Simulation summary

We ran HSE06 ΔSCF on r2SCAN+rVV10 geometries on a surface Hf atom (bonded to 6 O, and to O of the adsorbate; 1.4 Å below the adsorbate-free surface's top heavy atom) beside intact adsorbed MoO2Cl2 on pristine (-111) facet of m-HfO2 (adsorbate coverage of 0.76 per nm²) (remark: its lab check passed, but had no case like this; its calibration, in a metal, may not carry over; less sure for a transition metal in a compound) and found that its core-level Hf 4f7/2 binding energy (from the vacuum level of the adsorbate-free surface, calibrated to one measured line) is 21.49 eV.